compound; measured; functional; remark; result
R-3m B13C2(01-15) on Fm-3m MgO(100); -; r2SCAN+rVV10; -; "shortest distance across 1.49 Å; interface dipole 2.65 eV"
tetragonal AlGaAs2(100) [zincblende (110)] grown on rhombohedral sodium lutetium sulfide (10-14); -; r2SCAN+rVV10; -; "work of separation 0.65 J/m²; shortest distance across 2.39 Å; interface dipole 1.45 eV"
hexagonal aluminum nitride (11-20) grown on fcc platinum(111); -; r2SCAN+rVV10; "an idealized interface; this method failed its lab check"; "inverse interface capacitance with frozen ions -1.4 m²/F; added equivalent oxide thickness with frozen ions -0.5 Å"
P63/mmc Ti(0001) on F-43m InP(110); Ti on InP: Schottky barrier for electrons = 0.35 eV (n-type, Pd/Ti bilayer contact, I-V), Schottky barrier for holes = 0.74 eV (p-type); r2SCAN+rVV10 with HSE06 band edges; this method failed a lab check: a barrier's change between two metals on one substrate; "electron barrier 0.14 eV; hole barrier 1.24 eV"
P21/c La2SiO5(010) on P63/mmc WS2(0001); -; r2SCAN+rVV10 with HSE06 band edges; -; "valence offset (film less substrate) -1.57 eV; conduction offset (film less substrate) 3.17 eV"
Zr solute in Pt at 850 K; -; r2SCAN meta-GGA; -; "segregation energy at the deepest site -0.367 eV; volume added per dissolved atom 4.293 Å³"
P6/mmm TiB2(10-11) on C2/c VS4(11-1); -; r2SCAN+rVV10 with HSE06 band edges; this method failed a lab check: a barrier's change between two metals on one substrate; "electron barrier 1.04 eV; hole barrier 0.51 eV"
half-Heusler ZrCoBi(110) grown on cubic lithium selenide (110); -; r2SCAN+rVV10; -; "work of separation 1.25 J/m²; shortest distance across 2.59 Å; interface dipole 1.42 eV"